1. amorphous HfO2 between TaN(001) electrodes with 4.8 more O per nm², Ta atom (bonded to 3 O at 2.04 to 2.09 Å and 5 N at 2.09 to 2.52 Å; 0.5 Å outside the electrode's outer plane) in a stack: PBEsol ΔSCF on r²SCAN geometries (remark: atoms' shifts narrowly missed their lab check; one small model of the interface; the stack has a lower, rebuilt form) Fermi-referenced Ta 4f binding energy of the solid minus the vacuum-referenced value for TaF5 gas -10.39 eV, ΔE_B(Ta 4f) relative to the mean line inside the electrode 1.00 eV, Ta 4f XPS shift (initial-state part, referenced to the average peak position inside the electrode) 0.81 eV, final-state contribution to the Ta 4f core-level shift relative to the mean line inside the electrode 0.19 eV